Computed values

Sn5SeTe4 (C2/m, monoclinic)
functional: r²SCAN
mean atomic volume: 31 Å³/atom

AuGeTe4 (C2/m)
functional: HSE
mean atomic volume: 27 Å³/atom

CaP4 (P2_1/c, monoclinic)
functional: GGA-PBEsol
remark: doubtful: the gap is so narrow that the bands may be inverted
electron effective mass m*: 0.73 m_e

InGaAl2N4 (C2/m, monoclinic)
functional: evGW@r2SCAN
computed band gap E_g: 3.6 eV

NaAgF6 (R-3m, rhombohedral), P = 1.5 GPa
functional: DFT-LDA
mean atomic volume: 11 Å³/atom

Cd3HgS2Se2 (R3m, rhombohedral)
functional: HSE
E_form: -0.6 eV/atom

RbAlIn2I6 (R3, rhombohedral)
functional: PET-MAD-S 1.6 (machine-learned potential)
C11: 15.83 GPa
C12: 14.45 GPa
C13: 9.70 GPa
C33: 8.88 GPa
C44: 3.71 GPa

Ca4ZnO5 (I4, tetragonal), +1.8% shear deformation between [001] and [110]
functional: HISS
computed band gap E_g: 5.9 eV

4Hb-TaS2 (P63/mmc), -1% biaxial strain in the (0001) plane
functional: r2SCAN+D3(BJ)
out-of-plane strain normal to (0001): 0.349 %

α-tantalum hemicarbide (P-3m1, trigonal), +1.2% shear deformation between [11-20] and [1-100]
functional: HSE
remark: without LO-TO splitting
highest Γ-point phonon frequency: 687 cm^-1

Ta2Co3Cu (R-3m)
functional: HSE12
minimum optical phonon frequency ω_min at the Γ point (imaginary modes negative): 60.96 cm^-1

MgCdHgZnTe4 (Pm, monoclinic)
functional: evGW0@r2SCAN
computed band gap E_g: 1.8 eV